| crystal | space group | method | bulk over shear modulus | longitudinal sound speed [km/s] | transverse sound speed [km/s] | mean sound speed [km/s] | Debye temperature [K] | minimum lattice thermal conductivity [W/(m K)] |
|---|---|---|---|---|---|---|---|---|
| Ba2 Bi2 Sr1 | #164 | r2SCAN+rVV10 | 2.35 | 2.70 | 1.41 | 1.57 | 133 | 0.25 |